[DFT (PBEsol)] orthorhombic ordered In₀.₈Ga₀.₂As₀.₂Sb₀.₈ (space group Imm2): heat of formation = -0.09 eV per atom
[r2SCAN+D3(BJ)] TaNbO2Br4I2 (space group Cm): orientationally averaged effective hole mass (harmonic average) = 1.414 m_e, highest phonon frequency at q = 0 for the cell used in the calculation = 412.9 cm-1
[DFT (PBEsol)] tetragonal WIr₂Cu (space group I4/mmm): bulk modulus = 326 GPa
[MN15-L] tetragonal SnSi₂ (space group I4₁/amd), -2.25% biaxial strain in the (001) plane: theoretical smallest direct gap = 0.504 eV